Simulation summary

At the r2SCAN level, Cs3PdH5 (cesium palladium hydride) (P4/mbm) shows a bulk modulus of 14 GPa.
According to r2SCAN, MoCoNi3 intermetallic (Cm) has a magnetisation of 0.44 T and a spin polarisation at Fermi level of -59 %.
According to r2SCAN, Li2CaPuF8 (lithium calcium plutonium fluoride) (I-4) has a nearest neighbours (Li–F) of 1.90 Å, a nearest neighbours (Pu–F) of 2.25 Å and a nearest neighbours (Ca–F) of 2.33 Å.
At the r2SCAN level, Ca3MoN4 (calcium molybdenum nitride) (Pmn21) shows a distance to the next valence band of 0.00 eV.